Calculated properties

According to HSE06, Pt8AgAu (P2/m, #10) has a density of states N(E) averaged over approximately EF ± 0.2 eV of 0.899 states/eV per atom.

According to optB88-vdW, La2GaAl2Pb (P-6m2) has a density of states N(E) averaged over approximately EF ± 0.2 eV of 0.452 states/eV per atom.

According to rVV10+SOC, NaUO4 (R-3m, #166) (+3.6% biaxial strain in (0001), no Poisson relaxation) has a density of states N(E) averaged over approximately EF ± 0.2 eV of 0.330 states/eV per atom, a strain energy Es of 31.33 meV/atom and an average in-plane stress (tensile positive) of 9.294 GPa.

At the r2SCAN level, SnGe3 (P3m1, #156) shows a density of states N(E) averaged over approximately EF ± 0.2 eV of 0.159 states/eV per atom.

According to PBEsol, Al (Fm-3m) (+1.12% shear strain between [001] and [110]) has a density of states N(E) averaged over approximately EF ± 0.2 eV of 0.384 states/eV per atom, a mean carrier speed at the Fermi energy of 14.87 10⁵ m/s, a strain energy Es of 0.405 meV/atom and a shear component of the stress tensor of 0.536 GPa.

At the HSEsol level, hexagonal C40 titanium disilicide (+1.5% [1-100] uniaxial strain, lateral dimensions fixed) shows a density of states N(E) averaged over approximately EF ± 0.2 eV of 0.308 states/eV per atom, a strain energy Es of 3.360 meV/atom and a stress along the uniaxial loading direction (positive for tension) of 5.177 GPa.

According to LDA, Fe6ZnSi (R-3m, #166) (remark: doubtful: the result may owe much to the strain of another method's geometry) has a density of states N(E) averaged over approximately EF ± 0.2 eV of 0.905 states/eV per atom and a spin polarisation in the vicinity of the Fermi level of -41.04 %.

According to PBEsol, MgPd3 (Pmmn, #59) has a density of states N(E) averaged over approximately EF ± 0.2 eV of 0.767 states/eV per atom.

According to r2SCAN, NbRu4Mo5 (P4/mmm, #123) has a density of states N(E) averaged over approximately EF ± 0.2 eV of 1.175 states/eV per atom.

At the SOGGA11 level, Mn5ZnGa4 (P4/mmm, #123) shows a density of states N(E) averaged over approximately EF ± 0.2 eV of 0.560 states/eV per atom, a spin polarisation in the vicinity of the Fermi level of -23.98 % and a maximum spin magnetic moment on a single atom of 2.409 Bohr magnetons.

According to r2SCAN, PdTe (palladium monotelluride) (P63mc, #186) has a density of states N(E) averaged over approximately EF ± 0.2 eV of 0.817 states/eV per atom and a structural energy difference relative to the P63/mmc form of 201.4 meV/atom.

According to LDA, BaAlBr6 (Fm-3m) (at 1.5 GPa) has a density of states N(E) averaged over approximately EF ± 0.2 eV of 1.059 states/eV per atom.

According to PBEsol, TiInCl6 (R-3, #148) has a density of states N(E) averaged over approximately EF ± 0.2 eV of 0.339 states/eV per atom, a Hill-averaged shear modulus GH of 19.12 GPa, a modulus of elasticity (Hill average) of 45.79 GPa, an elastic stiffness c11 of 44.62 GPa, an elastic stiffness c12 of 5.87 GPa and an elastic stiffness c13 of 18.86 GPa.

According to r²SCAN+rVV10, Ca4Ni4Cd (C2/m, #12) (in the Ca4Ni4Ga lattice) has a density of states N(E) averaged over approximately EF ± 0.2 eV of 0.470 states/eV per atom.

According to r2SCAN, TiO (titanium monoxide) (P-62m, #189) (under biaxial strain of -1.5% in the (0001) plane) has a density of states N(E) averaged over approximately EF ± 0.2 eV of 0.096 states/eV per atom and an average in-plane stress (tensile positive) of -7.341 GPa.

At the HSE06 level, Ni5Ag3 (Cmmm) (on the lattice of Ni5Cu3) (remark: doubtful: it relaxed to a cell whose proportions differ from the given one's by over 8%) shows a density of states N(E) averaged over approximately EF ± 0.2 eV of 0.251 states/eV per atom, a spin polarisation in the vicinity of the Fermi level of -17.53 % and a maximum spin magnetic moment on a single atom of 0.901 Bohr magnetons.

According to r2SCAN, Fe3B2 (P4/mbm) (at 1.5 GPa) has a density of states N(E) averaged over approximately EF ± 0.2 eV of 0.415 states/eV per atom, a spin polarisation in the vicinity of the Fermi level of -23.87 % and a maximum spin magnetic moment on a single atom of 2.569 Bohr magnetons.

At the HSE06 level, RuNi2Cu3 (Pm, #6) (under biaxial strain of +1% in the (010) plane) shows a density of states N(E) averaged over approximately EF ± 0.2 eV of 0.489 states/eV per atom.

According to vdW-DF, TaRe2Se4Te2 (P3m1) has a density of states N(E) averaged over approximately EF ± 0.2 eV of 0.830 states/eV per atom.

According to rMS-RPBEl, PbSiGe2 (Pmm2) (+1.5% biaxial strain in the (001) plane) has a density of states N(E) averaged over approximately EF ± 0.2 eV of 0.083 states/eV per atom.

At the PBEsol level, Lu2SbO2 (I4/mmm, #139) shows a density of states N(E) averaged over approximately EF ± 0.2 eV of 0.121 states/eV per atom, a Hill-averaged shear modulus GH of 38.99 GPa, a modulus of elasticity (Hill average) of 101.2 GPa, an elastic stiffness c11 of 156.2 GPa, an elastic stiffness c12 of 82.07 GPa and an elastic stiffness c13 of 37.91 GPa.

According to MVS, Fe3C (iron carbide) (R-3c, #167) has a density of states N(E) averaged over approximately EF ± 0.2 eV of 0.589 states/eV per atom, a spin polarisation in the vicinity of the Fermi level of -55.90 % and a maximum spin magnetic moment on a single atom of 2.498 Bohr magnetons.

At the HSE06 level, TiNbRu2Co2 (Imm2, #44) (under biaxial strain of +1.5% in the (010) plane) shows a density of states N(E) averaged over approximately EF ± 0.2 eV of 0.862 states/eV per atom, a strain energy Es of 6.478 meV/atom and an average in-plane stress (tensile positive) of 4.756 GPa.

According to PBEsol, Ti4AlGa (Cmmm, #65) (in the V4AlGa lattice) has a density of states N(E) averaged over approximately EF ± 0.2 eV of 1.017 states/eV per atom.